Simulation summary

When AgCu2Bi4 intermetallic [R-3m] is calculated with HSE06, the V/N is 24.7 Å³/atom.